Crystal & System & Theory & Remark & ΔE_seg for the most stable segregation site, bulk Mo substitutional reference (negative = attractive) [eV] \\
\hline
Ru at the Σ7 (321)[-111] symmetric tilt grain boundary in bcc Mo & solute concentration at the boundary of 1 atom/0.93 nm² & RPBE & the same calculation in r2SCAN missed its lab check & -0.90 \\